Computed values

When hexagonal HfNiAl [P-62m] (-3.6% uniaxial deformation along [1-100]) is calculated with DFT-r2SCAN, the mean transverse strain is 1.607 %.
When RuAl2 [I4/mmm] (-1% uniaxial strain along [110]) is calculated with DFT-r2SCAN, the mean transverse strain is 0.230 %.
We ran DFT-HSE06 on tetragonal SrCu₂O₂ [I4₁/amd] (+0.75% uniaxial deformation along [110]) and found that its mean transverse strain is -0.304 %.
We ran DFT-r2SCAN on SnSb3 [R-3m] (+2% uniaxial strain along [11-20]) and found that its mean transverse strain is -0.745 %.
We ran DFT-HSE06 on In4Ga2P5As [P3m1] (+3% uniaxial strain along [1-100]) and found that its mean transverse strain is -0.930 %.
When tetragonal Rb₂FeF₅ [P4/mmm] (+1.5% uniaxial deformation along [001]) is calculated with DFT-HSE06, the mean transverse strain is -0.434 %.
We ran r2SCAN+D3(BJ) on CdI2-type HfTe₂ (+1.6% uniaxial deformation along [11-20]) and found that its mean transverse strain is -0.333 %.
We ran DFT-r2SCAN on tetragonal CSi₇ [P-4m2] (-1.5% uniaxial deformation along [110]) and found that its mean transverse strain is 0.403 %.